DFT results

At the r2SCAN+rVV10 level, a shorted capacitor of wurtzite AlN (0001) between Pt(111) electrodes (8 cation planes thick, fcc Pt strained to fit the film, abrupt single-domain model, with 1/3 N removed and 1/3 O added for each outermost cation at its top interface, polarized away from the top interface, at the interface that the polarization points away from) (remark: not checked against measurements; an electrode reconstructed) shows a N(film)–Pt(electrode) contacts per unit interface area of 8.0 per nm², a minimum N(film)–Pt(electrode) interatomic distance d$_{min}$ of 2.18 Å, a mean contact distance between the film's nitrogen and the electrode's platinum atoms of 2.18 Å, an Al(film)–Pt(electrode) contacts per unit interface area of 12.0 per nm², a minimum Al(film)–Pt(electrode) interatomic distance d$_{min}$ of 2.92 Å and a mean contact distance between the film's aluminum and the electrode's platinum atoms of 2.94 Å.